Calculated properties

We ran DFT (r2SCAN) on interstitial H near the interface of nitrided SiO2 on 4H-SiC(11-20) (1.5 Å into the 4H-SiC from interface 2, bonded to 1 N at charge +1, bonded to 2 Si at charge -1, Fermi level at the VBM of 4H-SiC, against H2 molecules) (remark: one site in one model; its depth differs with its charge; not checked against measurements) and found that its formation energy of the defect with charge q = -1 is 3.88 eV.

When a C atom (bonded to 3 H and S) of intact adsorbed MeSO3H on (0001) face of ruthenium with 25% of its hcp hollows filled by oxygen in a 2×2 superstructure (coverage 0.99 per nm²) is calculated with r2SCAN ΔSCF on r2SCAN+rVV10 geometries (remark: its lab check passed, but had no case like this; at best metastable, as a reacted form is lower), the C 1s binding energy (referenced to the Fermi level, calibrated to one measured line) is 285.39 eV.

When AlMe2Cl adsorbed on bare monoclinic ZrO2(001) (coverage 0.93 per nm², reacted: split into AlC2H6 (on O) and Cl (on Zr), 1 Al-Cl bond opened) is calculated with rev-vdW-DF2//r2SCAN+rVV10 (remark: not checked against measurements; counts from the monomer, though the vapour can be largely dimers; the surface is metastable, as it has a lower form; other products may be lower), the reactive adsorption energy from the gas (negative if exothermic) is -3.46 eV.

We ran TASK on a complex of one oxygen vacancy and one added nitrogen atom near the boundary between an amorphous Al2O3 film and bixbyite-phase In2O3(001) (4.7 Å into the bixbyite In2O3 from interface 1) (remark: one site in one model; the same calculation in HSE06 missed its lab check) and found that its thermodynamic charge transition level ε(+3/+2) above the valence-band maximum of bixbyite In2O3 is 0.81 eV, its thermodynamic charge transition level ε(+2/0) above the valence-band maximum of bixbyite In2O3 is 0.66 eV and its thermodynamic charge transition level ε(0/-1) above the valence-band maximum of bixbyite In2O3 is 1.31 eV.

When the gas-phase dissociative ionization e⁻ + Ru(allyl)I(CO)2 → Ru(allyl)I(CO) + CO⁺ + 2 e⁻ is calculated with B2GP-PLYP-D3(BJ)//ωB97X-D3(BJ) (remark: not checked against measurements), the thermodynamic threshold energy at 0 K is 15.35 eV.

When one Kr atom in Si4O5N2 glass is calculated with r2SCAN on r2SCAN+rVV10 geometries (remark: not checked against measurements; a learned potential made the glass), the energy of solution at the energetically preferred site (w.r.t. the free gas, negative means bound, median of 5 model cells) is 0.35 eV.

When the reaction GaH(OH)(g) + e⁻ → Ga(OH)(g) + H⁻(g) is calculated with ωB97M-V//ωB97X-D3(BJ) (remark: not checked against measurements), the thermodynamic threshold energy at 0 K is 0.23 eV.

We ran ωB97M-V//r2SCAN+rVV10 on the reaction Sn* + 4 F* + SiH4(g) → Sn vacancy + SnHF3(g) + SiH3F(g) at a top Sn atom (originally bonded to 5 O and 1 F) on fluorinated rutile SnO2(110), with 9.3 F per nm² (1.29 nm² cell) (remark: r2SCAN+rVV10 missed its lab check on which materials etch; sensitive to the slab's thickness) and found that its ΔE_rxn per atom removed (overall reaction) is 4.88 eV.

We ran r2SCAN with half a core hole on an O atom (neighbours Ga at 1.80 Å (which has 4 O), Zn at 1.91 Å (4 O), Zn at 1.94 Å (4 O); 3.54 Å from the defect) at an O vacancy (charge +2; the missing O was bonded to 1 In and 3 Zn; nearest metals Zn at 1.8 Å, Zn at 2.7 Å, In at 3.1 Å, Zn at 3.5 Å and Ga at 3.6 Å) in amorphous In-Ga-Zn oxide (In:Ga:Zn = 2:1:2) (1 eV broadening, energy scale calibrated to ZnO's measured peak) (remark: not checked against measurements; a learned potential made the glass; includes a lasting rearrangement of the glass) and found that its O K-edge XAS peak cross-section (1st of 2 peaks) is 1.18 Mb and its cross section at the 2nd of 2 maxima in the O K-edge NEXAFS is 0.74 Mb.

We ran ωB97M-V//ωB97X-D3(BJ) on the gas-phase dissociation Zn(OSiMe3)2⁻ → Zn(OSiMe3) + OSiMe3⁻ (remark: not checked against measurements) and found that its ΔE of dissociation at 0 K is 2.27 eV.

When the vacancy-mediated Si self-diffusion jump in lutetium monosilicide (LuSi) (Cmcm, No. 63) (3.75 Å jump with fractional vector 0, 0, -1) is calculated with DFT (PBEsol) (remark: not checked against measurements), the saddle-point energy relative to the initial state is 3.56 eV.

When Zr on W's site in 2H-WS2 (P63/mmc) is calculated with r2SCAN+rVV10 with HSE06 band edges, the zero-phonon line (ZPL) for hole capture at q = -2 is 0.81 eV, the relaxation energy for hole capture in charge state -2 is 0.01 eV and the spectral width of the emission at room temperature (h⁺ capture, initial q = -2) is 0.05 eV.

We ran B2GP-PLYP-D3(BJ)//ωB97X-D3(BJ) on gaseous AlH2(NHMe) (name: dihydrido(methylamido)aluminium) (remark: not checked against measurements) and found that its first adiabatic ionization energy is 8.65 eV.

We ran DFT (PBEsol) on the band of the antisymmetric Hf-N stretch of N bonded to two C and Hf (mixed with the rock of CH3 bonded to N; one mode per cell) at the reacting site after the step N-H* + Hf(NMe2)4 → N-Hf(NMe2)3* + HNMe2 on saturated AlN(10-10) with one Al–NH2 bond per topmost Al and one N–H bond per topmost N (0.9 nm² cell) (remark: the product may have lower forms; less sure, as it couples to atoms that were held) and found that its harmonic frequency ω is 503 1/cm.

When the aqueous equilibrium [Co(H2O)6]²⁺ + C2H6O2 ⇌ [Co(C2H6O2)(H2O)4]²⁺ + 2 H2O (ligand, in any protonation state: ethylene glycol) is calculated with r2SCAN-D4/SMD//B3LYP-D4 with 12 explicit outer waters (remark: the same calculation in ωB97M-V/SMD missed its lab check; the method's mean absolute error on like measurements is 1.9 log units; a structure keeps a stray imaginary mode), the log10 K_assoc at T = 25 °C is 0.8.

When CH3C/Al3Ta(110) adlayer system with Al termination (1.4 nm² cell) is calculated with rev-vdW-DF2 (remark: the surface itself rearranges; lies above a mixture of thinner and denser layers in rev-vdW-DF2), the Φ(θ = 8.6 nm⁻²) is 3.50 eV.

We ran hybrid DFT (HSE06) on C on Si's site next to a vacancy of Si in 4H-SiC (P63mc) (4H polytype, charge -1, spin 3/2, on the hexagonal site of Si and the quasi-cubic site of Si, about Cs symmetry, nucleus: Si with 4 C at 1.87 to 1.92 Å, 1.88 Å from the atom with the most spin, mean of 2 alike) (remark: the isotropic part lacks core polarization) and found that its ²⁹Si A-tensor principal component of least magnitude is 11.9 MHz, its ²⁹Si principal hyperfine coupling constant (intermediate in magnitude) is 12.1 MHz and its ²⁹Si A-tensor eigenvalue of greatest magnitude is 12.9 MHz.

We ran rev-vdW-DF2 on outward diffusion of H at the Al-terminated γ-TiAl(110) surface (indices of the four-atom cell, 1.5 H atoms/nm², from its most stable site 2.15 to 4.3 Å deep to that up to 2.15 Å deep) (remark: not checked against measurements) and found that its zero-point-exclusive overall barrier height is 0.17 eV, its ZPE-corrected barrier minus uncorrected barrier is -0.04 eV and its attempt frequency ν_0 (T = 300 °C) is 1.1e+13 s⁻¹.

We ran DFT (r2SCAN) on an O atom (neighbours Zn at 1.90 Å (which has 4 O), In at 2.08 Å (4 O), In at 2.18 Å (5 O); 2.62 Å from the defect) at interstitial H (charge -1; as H on metal; nearest metals In at 1.9 Å, In at 2.1 Å, Ga at 3.1 Å, Ga at 3.1 Å and Zn at 3.4 Å) in underdense amorphous InGaZnO4 of density 5.24 g/cm³ (remark: not checked against measurements; a learned potential made the glass; usually not the lowest form at this charge; without the cell's charged background, about 0.2 eV higher per unit of positive charge; with the core hole its sign may differ) and found that its initial-state contribution to the O 1s binding energy shift from the average over O atoms in the defect-free film is -0.89 eV and its initial-state contribution to the O 1s binding energy shift, referenced to the same atom with no defect present is -0.64 eV.

When the reaction O-SiHMe(OEt)* + H2O → O-SiHMe(OH)* + EtOH (co-reactant's ligand exchange; following O-H* + SiHMe(OEt)2 → O-SiHMe(OEt)* + EtOH; the grafted Si is bonded to one O of the surface) on amorphous SiO2 with 4.1 OH per nm² (1.45 nm² cell) is calculated with transition-state theory on HSE06-D3(BJ)//r2SCAN+rVV10 (remark: r2SCAN+rVV10 missed its lab check on barriers; one patch of a glass that a learned potential made), the log10 of the rate constant in s⁻¹ from the adsorbed state at 300 °C is 3.2 and the log10 of the rate constant in s⁻¹ from the adsorbed state at 400 °C is 4.3.

We ran rev-vdW-DF2 on *MoN(CO) → *MoN + *CO on β-Mo2N(001) (Mo/N-terminated) (remark: this method missed its lab check; the saddle is mainly another motion than the bond's breaking) and found that its intrinsic activation energy of the surface step, from the adsorbed reactant is 0.24 eV.

When a C atom (in CH3; bonded to 3 H, and to Al of the surface) of reacted InMe3 (split into C2H6In (on Al) and CH3 (on Al)) on uncovered (111) face of aluminum (coverage 0.91 per nm²) is calculated with r2SCAN on r2SCAN+rVV10 geometries (remark: other products may be lower), the Bader effective charge of carbon in the ground state is -0.66 e, the Bader atomic charge q(C) in the core-hole final state, hole charge counted is -1.37 e and the adsorbate's uptake of Bader electrons in response to core ionisation (overstates the charge transfer) is 0.50.

We ran binary-encounter-Bethe (BEB) theory on Hartree-Fock orbitals with an ωB97M-V threshold on gaseous SiF4(NH3) (name: amminetetrafluorosilicon) (remark: not checked against measurements; its ionization threshold is unsure) and found that its maximum total electron ionization cross section σ_max is 8.43 Å² and its electron impact energy at maximum σ_ion is 114 eV.

When an unsupported 3-cation-layer Hf0.5Zr0.5O2 (111) slab cleaved from the centrosymmetric orthorhombic Pbcn phase (indexed on a 4.9 × 5.7 × 5.2 Å cell, Hf and Zr in alternate planes, bare) is calculated with LDA on r2SCAN+rVV10 geometries (remark: not checked against measurements), the ΔE_bulk of the parent phase relative to the m-phase (P21/c) is 194.4 meV per cation.